Simulation summary

Task: estimate the rev-vdW-DF2 result for Ti(NH3)Cp2 adsorbed on N/Ti-terminated TiN(100).
Answer: length of the Ti–N bond in the adsorbed state 2.28 Å